r2SCAN meta-GGA run on La₂Pd₅Au₅ (#47) finished: free-carrier plasma frequency = 4.07 eV, RMS Fermi velocity = 6.65 ×10⁵ m/s, λ × ρ0 = 21.0 ×10⁻¹⁶ Ω m², minimum unscreened plasma frequency = 3.89 eV, largest principal value of ωp = 4.23 eV, resistivity × MFP along the best axis = 19.6 ×10⁻¹⁶ Ω m²